Simulation summary

We ran HSE06+D3(BJ) on an O vacancy near the a-SiO<sub>2</sub>/monolayer-MoS<sub>2</sub> interface (2.5 Å into the amorphous SiO2 from interface 1, total charge 0, reaction: Si-Si + NH3 → Si-NH2 + H-Si) (remark: one path at one site in one model; not checked against measurements) and found that its initial-state energy relative to the isolated neutral site and gas-phase NH<sub>3</sub> is -1.04 eV, its apparent reaction barrier measured from the isolated neutral site and gaseous NH<sub>3</sub> is 0.34 eV and its energy of the reaction-path end point relative to the neutral site and NH<sub>3</sub> at infinite separation is -2.36 eV.